Calculated properties

TiWCoCu (Pmmm); HSEsol; theoretical band-gap energy: 0.00 eV
ordered Mg₀.₅Cd₀.₅Se₀.₅S₀.₅ (I4₁md); r2SCAN meta-GGA; cell volume per atom: 20.5 Å³/atom
AgAuAl₂O₄ (P6̄m2), [0001] axis strained uniaxially by +2%; HSE06 hybrid DFT; theoretical minimum vertical band gap: 2.909 eV
PtZnC4N4 (P42/mcm); optB86b-vdW; theoretical minimum vertical band gap: 4.162 eV